Calculated properties

Task: estimate the HSE06 result for In2Ga3P3As2 (space group R3m) (+0.5% biaxial strain in the (11-20) plane).
Answer: cell volume per atom 23.7 Å³ per atom

Q: What does WC give for LiZrPdGa (space group F-43m, #216)?
A: The cell volume per atom is 15.5 Å³ per atom.

Q: What does MACE-MPA-0 (machine-learned potential) give for ordered Mg0.5Hg0.5S0.5Se0.25Te0.25 (space group Cm, #8)?
A: The cell volume per atom is 28.7 Å³ per atom.

Task: estimate the MS2 result for NaGaSe2 (space group P-3m1, #164).
Answer: cell volume per atom 21.4 Å³ per atom

Task: estimate the optB88-vdW result for NaLiZnGeSe4 (space group Pc, #7).
Answer: cell volume per atom 26.0 Å³ per atom

Task: estimate the PBEsol result for ordered Cs0.5Rb0.5Li2As0.5P0.5 (space group Pmm2, #25).
Answer: cell volume per atom 24.4 Å³ per atom

Q: What does LDA give for NaAg2BiCl6 (space group R3, #146)?
A: The cell volume per atom is 24.0 Å³ per atom.

Q: What does optB88-vdW give for SrAuAg (space group P-6m2)?
A: The cell volume per atom is 26.3 Å³ per atom.